With DFT-r2SCAN, we obtain for Mg-site Cd (CdMg) in hexagonal Mg2Pd3Sn3 (space group No. 193) (1 of 8 replaced) an a of 7.950 Å, a lattice parameter c of 5.755 Å, an average distance from the dopant site to its 14 nearest neighbors of 3.033 Å and a relative change in volume per atom of 0.259 %.